Within PBE against the same mixture, rhombohedral ordered Ge0.5Si0.5O2 (R3) (compare: mixture) is found to have an energy in PBE above the mixture of its competing phases of 9 meV per atom.
Within PBE against the same mixture, V4C2N (C2) (compare: mixture) is found to have an energy in PBE above the mixture of its competing phases of 27 meV per atom.